r2SCAN+D3(BJ) predicts that Mo3S3SeTe2 in Cm has a heat of formation of -0.73 eV per atom.